3R-tungsten disulfide in R3m, No. 160, biaxially strained by -0.75% in the (0001) plane by PBEsol+D3(BJ) → me* 0.45 m_0
trigonal Ti2TaCu3 in P3m1, No. 156 by PET-OMat-S (machine-learned potential) → mean atomic volume 15 Å³/atom
tetragonal As2O2BrI in P4mm, No. 99 by PBE+D3(BJ) (remark: without LO-TO splitting) → highest-frequency Γ mode without LO–TO splitting 467 cm-1
tetragonal GeGa2Te4 in I-4m2, No. 119, at the lattice parameters of GeSc2Te4 by GGA-PBEsol → minimum optical phonon frequency ω_min at the Γ point (imaginary modes negative) -51.12 cm-1
rhombohedral Cs2Al2SO3 in R-3m, No. 166, biaxially strained by -0.75% in the (0001) plane by GGA-PBE → harmonic average of the effective mass of holes over crystal directions 1.910 m_0, E_strain 1.525 meV atom⁻¹, average in-plane normal stress (+ tensile, − compressive) -1.508 GPa
rhombohedral BiAlO3 in R3c, -3% biaxial strain in the (0001) plane by RPBE → me* 0.37 m_0
orthorhombic VPtNi in Imm2, No. 44 by GGA-PBEsol → lattice constant a 2.652 Å, unit cell dimension b 3.616 Å, lattice constant c 7.914 Å, calculated density 13.33 g/cm^3, average distance from each atom to its closest neighbor 2.575 Å
monoclinic MnZnS2 in Cm, No. 8, biaxially strained by -1% in the (010) plane by GGA-PBEsol → mean atomic volume 19 Å³/atom